Simulation summary

According to DFT (PBEsol), the (010) surface plane of orthorhombic ZrGeO4 (zirconium orthogermanate) (space group Cmmm) (13.4 Å thick film) has a conduction band minimum below the vacuum level of 6.13 eV.

At the DFT-LDA level, the trigonal PbSbAsO6(11-20) surface (space group P312) (5.1 Å thick film) shows a calculated band gap E_g of 2.66 eV.

According to vdW-DF-C09, a C_N center in cubic Ge3N4 (germanium(IV) nitride) (space group I-43d) (12.5% C substitution) (remark: doubtful) has a total spin moment per cell of 0.000 μB and a largest local magnetic moment (spin contribution) of 0.000 μB.

According to rev-vdW-DF2, a W_Se^× center (site 2 of 2) in monoclinic W3S4Se2 (space group Cm) (27-atom supercell) has a mean outward relaxation of the nearest neighbours around the defect of -0.033 angstrom and a largest displacement of a host atom of 0.101 angstrom.